{"formula": "Ir3ZnGa2", "sg": "P4/mmm", "xc": "DFT-r2SCAN", "Fermi-level DOS projected onto Ir 5d orbitals (per eV per Ir atom)": 0.23, "Fermi-level DOS projected onto Zn 3d orbitals (per eV per Zn atom)": 0.013, "Fermi-level DOS projected onto Ga 4s orbitals (per eV per Ga atom)": 0.009, "Fermi-level DOS projected onto Ga 4p orbitals (per eV per Ga atom)": 0.071}
{"formula": "Sr6Bi2NS", "sg": "Fm-3m", "xc": "r2SCAN+rVV10", "Fermi-level DOS projected onto Sr 4d orbitals (per eV per Sr atom)": 0.38, "Fermi-level DOS projected onto Bi 6s orbitals (per eV per Bi atom)": 0.068, "Fermi-level DOS projected onto Bi 6p orbitals (per eV per Bi atom)": 0.046, "Fermi-level DOS projected onto N 2p orbitals (per eV per N atom)": 0.010, "Fermi-level DOS projected onto S 3p orbitals (per eV per S atom)": 0.007}
{"formula": "VAlB4", "sg": "P6/mmm", "xc": "DFT-r2SCAN", "Fermi-level DOS projected onto V 3d orbitals (per eV per V atom)": 0.64, "Fermi-level DOS projected onto Al 3p orbitals (per eV per Al atom)": 0.024, "Fermi-level DOS projected onto B 2p orbitals (per eV per B atom)": 0.060}
{"formula": "Fe3Co4Ga", "sg": "P4/mmm", "xc": "DFT-r2SCAN", "Fermi-level DOS projected onto Fe 3d orbitals (per eV per Fe atom)": 0.090, "Fermi-level DOS projected onto Co 3d orbitals (per eV per Co atom)": 0.097, "Fermi-level DOS projected onto Ga 4s orbitals (per eV per Ga atom)": 0.046, "Fermi-level DOS projected onto Ga 4p orbitals (per eV per Ga atom)": 0.21}
{"formula": "Mg2Rh3", "sg": "C2/m", "xc": "DFT-r2SCAN", "Fermi-level DOS projected onto Rh 4d orbitals (per eV per Rh atom)": 0.68}
{"formula": "Mg3V2Al18", "sg": "Fd-3m", "xc": "DFT-r2SCAN", "Fermi-level DOS projected onto V 3d orbitals (per eV per V atom)": 1.13, "Fermi-level DOS projected onto Al 3p orbitals (per eV per Al atom)": 0.23}
{"formula": "CaZn6Ga2", "sg": "P4/mmm", "xc": "DFT-r2SCAN", "Fermi-level DOS projected onto Ca 3d orbitals (per eV per Ca atom)": 0.26, "Fermi-level DOS projected onto Zn 3d orbitals (per eV per Zn atom)": 0.008, "Fermi-level DOS projected onto Ga 4s orbitals (per eV per Ga atom)": 0.061, "Fermi-level DOS projected onto Ga 4p orbitals (per eV per Ga atom)": 0.35}
{"formula": "Ca2Cu4InGa3", "sg": "P-4m2", "xc": "DFT-r2SCAN", "Fermi-level DOS projected onto Ca 3d orbitals (per eV per Ca atom)": 0.46, "Fermi-level DOS projected onto Cu 3d orbitals (per eV per Cu atom)": 0.11, "Fermi-level DOS projected onto In 5s orbitals (per eV per In atom)": 0.053, "Fermi-level DOS projected onto In 5p orbitals (per eV per In atom)": 0.45, "Fermi-level DOS projected onto Ga 4s orbitals (per eV per Ga atom)": 0.043, "Fermi-level DOS projected onto Ga 4p orbitals (per eV per Ga atom)": 0.61}
{"formula": "Sn3SeS3", "sg": "Cmcm", "xc": "r2SCAN+rVV10", "Fermi-level DOS projected onto Sn 5s orbitals (per eV per Sn atom)": 0.26, "Fermi-level DOS projected onto Sn 5p orbitals (per eV per Sn atom)": 0.13, "Fermi-level DOS projected onto Se 4p orbitals (per eV per Se atom)": 0.42, "Fermi-level DOS projected onto S 3p orbitals (per eV per S atom)": 0.32}
{"formula": "La3Co", "sg": "P6_3/mcm", "xc": "DFT-r2SCAN", "Fermi-level DOS projected onto La 5d orbitals (per eV per La atom)": 1.14, "Fermi-level DOS projected onto La 4f orbitals (per eV per La atom)": 0.13, "Fermi-level DOS projected onto Co 3d orbitals (per eV per Co atom)": 0.46}
{"formula": "Sr3Pd2Zn9", "sg": "Immm", "xc": "DFT-r2SCAN", "Fermi-level DOS projected onto Sr 4d orbitals (per eV per Sr atom)": 0.69, "Fermi-level DOS projected onto Pd 4d orbitals (per eV per Pd atom)": 0.18, "Fermi-level DOS projected onto Zn 3d orbitals (per eV per Zn atom)": 0.007}
{"formula": "Ti4Rh3Ir", "sg": "P4/mmm", "xc": "DFT-r2SCAN", "Fermi-level DOS projected onto Ti 3d orbitals (per eV per Ti atom)": 1.53, "Fermi-level DOS projected onto Rh 4d orbitals (per eV per Rh atom)": 0.52, "Fermi-level DOS projected onto Ir 5d orbitals (per eV per Ir atom)": 0.43}
{"formula": "Ca2Ni4GeSi3", "sg": "P-4m2", "xc": "DFT-r2SCAN", "Fermi-level DOS projected onto Ca 3d orbitals (per eV per Ca atom)": 0.35, "Fermi-level DOS projected onto Ni 3d orbitals (per eV per Ni atom)": 0.50, "Fermi-level DOS projected onto Ge 4s orbitals (per eV per Ge atom)": 0.026, "Fermi-level DOS projected onto Ge 4p orbitals (per eV per Ge atom)": 0.31, "Fermi-level DOS projected onto Si 3p orbitals (per eV per Si atom)": 0.42}
{"formula": "Ti4SnN2Se", "sg": "P-6m2", "xc": "DFT-r2SCAN", "Fermi-level DOS projected onto Ti 3d orbitals (per eV per Ti atom)": 0.89, "Fermi-level DOS projected onto Sn 5s orbitals (per eV per Sn atom)": 0.036, "Fermi-level DOS projected onto Sn 5p orbitals (per eV per Sn atom)": 0.23, "Fermi-level DOS projected onto N 2p orbitals (per eV per N atom)": 0.059, "Fermi-level DOS projected onto Se 4p orbitals (per eV per Se atom)": 0.11}
{"formula": "Cu3MgFe2O8", "sg": "R-3m", "xc": "r2SCAN+U", "Fermi-level DOS projected onto Cu 3d orbitals (per eV per Cu atom)": 0.53, "Fermi-level DOS projected onto Fe 3d orbitals (per eV per Fe atom)": 0.039, "Fermi-level DOS projected onto O 2p orbitals (per eV per O atom)": 0.20}
{"formula": "Au2P2S6", "sg": "C2/m", "xc": "r2SCAN+rVV10", "Fermi-level DOS projected onto Au 5d orbitals (per eV per Au atom)": 0.18, "Fermi-level DOS projected onto P 3p orbitals (per eV per P atom)": 0.021, "Fermi-level DOS projected onto S 3p orbitals (per eV per S atom)": 0.13}